formula & symmetry & case & functional & remark & result \\
\hline
Sc4AsTe3 & I4/mmm & (100) surface, 8.5 Å film & HSEsol & doubtful & electronic DOS in a window of about ±0.2 eV centered on the Fermi energy 0.483 states/eV per atom \\
NiInSb & F$\bar{4}$3m, No. 216 & (110) surface plane, 8.7 Å film & HSE06 & - & electronic DOS in a window of about ±0.2 eV centered on the Fermi energy 0.248 states/eV per atom \\
Ru$_{2}$HfSi$_{2}$ & I4/mmm, No. 139 & - & HSE06 & - & electronic DOS in a window of about ±0.2 eV centered on the Fermi energy 0.240 states/eV per atom \\
MgZrRuRh & F-43m & (110) surface, 6.7 Å film & r²SCAN & - & electronic DOS in a window of about ±0.2 eV centered on the Fermi energy 0.680 states/eV per atom \\
Pd8SbTe2 & - & (100) film, about 7 Å thick (on the ordered crystal's own axes), with Se for the outermost Te & MVS & - & electronic DOS in a window of about ±0.2 eV centered on the Fermi energy 0.344 states/eV per atom \\
La$_{6}$CSb$_{2}$ & - & (111) film, about 12 Å thick (on the ordered crystal's own axes) & PBEsol+SOC & - & electronic DOS in a window of about ±0.2 eV centered on the Fermi energy 1.220 states/eV per atom \\
Ti$_{4}$Zr & I4/m, No. 87 & - & HSEsol & - & electronic DOS in a window of about ±0.2 eV centered on the Fermi energy 0.908 states/eV per atom \\
GaRu$_{3}$Sc$_{4}$ & R$\bar{3}$m, No. 166 & (10$\bar{1}$0) surface plane, 3.9 Å film & r²SCAN & - & electronic DOS in a window of about ±0.2 eV centered on the Fermi energy 0.648 states/eV per atom \\
SnRu$_{2}$Mg$_{2}$ & P4/mbm, No. 127 & (100) surface plane, 6.6 Å film & r²SCAN & - & electronic DOS in a window of about ±0.2 eV centered on the Fermi energy 0.824 states/eV per atom \\
TiTa$_{3}$C$_{4}$ & I4/mmm, No. 139 & (100) surface plane, 4.4 Å film & r²SCAN & - & electronic DOS in a window of about ±0.2 eV centered on the Fermi energy 0.430 states/eV per atom \\
Au3AgCu2 & P4/mmm & - & HSE06 & - & electronic DOS in a window of about ±0.2 eV centered on the Fermi energy 0.233 states/eV per atom \\
indium antimonide-IV & Cmcm, No. 63 & (110) surface plane, 13.0 Å film & GGA-PBEsol & doubtful & electronic DOS in a window of about ±0.2 eV centered on the Fermi energy 0.500 states/eV per atom \\
PdIrNb$_{2}$ & - & (110) film, about 8 Å thick, with Ta for the outermost Nb & TM & - & electronic DOS in a window of about ±0.2 eV centered on the Fermi energy 0.828 states/eV per atom \\
In8Se & I4/mmm & (100) surface, 11.3 Å film & HSE06 & doubtful & electronic DOS in a window of about ±0.2 eV centered on the Fermi energy 0.384 states/eV per atom \\
Al$_{2}$FeRu & Fm$\bar{3}$m, No. 225 & (110) surface plane, 8.3 Å film & MS-PBEl & - & electronic DOS in a window of about ±0.2 eV centered on the Fermi energy 0.496 states/eV per atom; spin polarization near the Fermi level -20.06 %; highest spin moment of any atom 2.654 Bohr magnetons \\
β-Mn-type Al$_{2}$Mo$_{3}$C & - & (001) surface plane, 6.8 Å film & rMS-RPBEl & - & electronic DOS in a window of about ±0.2 eV centered on the Fermi energy 0.654 states/eV per atom \\
BiZr$_{8}$ & I4/mmm, No. 139 & - & HSE06 & - & electronic DOS in a window of about ±0.2 eV centered on the Fermi energy 0.907 states/eV per atom \\
L21 InAu$_{2}$Ho & - & - & HSEsol & - & electronic DOS in a window of about ±0.2 eV centered on the Fermi energy 1.276 states/eV per atom; spin polarization near the Fermi level -69.11 %; highest spin moment of any atom 3.355 Bohr magnetons \\
niobium tungsten titanium oxide Nb$_{2}$WTiO$_{8}$ & Cmmm, #65 & (100) surface, 3.4 Å thick layer & r²SCAN & doubtful & electronic DOS in a window of about ±0.2 eV centered on the Fermi energy 0.506 states/eV per atom \\
Ba2ScO4 & I4/mmm & (001) surface, 6.6 Å film & AM05 & - & electronic DOS in a window of about ±0.2 eV centered on the Fermi energy 1.288 states/eV per atom \\
NbTa$_{2}$P & - & (010) film, about 14 Å thick (on the ordered crystal's own axes), with Mo for the outermost Nb & GGA-PBEsol & - & electronic DOS in a window of about ±0.2 eV centered on the Fermi energy 0.659 states/eV per atom \\
Sc5SnBi4 & I4/m & (110) surface, 19.8 Å film & r2SCAN+SOC & - & electronic DOS in a window of about ±0.2 eV centered on the Fermi energy 0.349 states/eV per atom \\
Ni$_{6}$CoHf$_{2}$ & C2/m, No. 12 & (001) surface plane, 11.9 Å film & r2SCAN+rVV10 & - & electronic DOS in a window of about ±0.2 eV centered on the Fermi energy 0.935 states/eV per atom; spin polarization near the Fermi level -36.95 %; highest spin moment of any atom 1.514 Bohr magnetons \\
FeCo4Ni7 & P-1 & (001) surface, 6.0 Å film & GGA-PBEsol & - & electronic DOS in a window of about ±0.2 eV centered on the Fermi energy 1.082 states/eV per atom; spin polarization near the Fermi level -77.97 %; highest spin moment of any atom 2.746 Bohr magnetons \\